{"formula": "Si(001)-(2×1):H at an in-plane strain of −1.5%", "case": "reaction GeH4(g) + H* → GeH3* + H2(g) (exchange with a surface group; the molecule's Ge atom gives one of its own H atoms to the leaving group, and takes the surface's) at a surface Si atom, surface supercell of 2.29 nm²", "xc": "rev-vdW-DF2//r²SCAN+rVV10", "remark": "not checked against measurements", "adsorption energy before reaction (negative if bound) [eV]": -0.18, "energy change on going from the separated reactants to the separated products [eV]": -0.34, "reaction energy ΔE, separated reactants → adsorbed products (before desorption) [eV]": -0.38, "ΔE_des of the gaseous product [eV]": 0.04}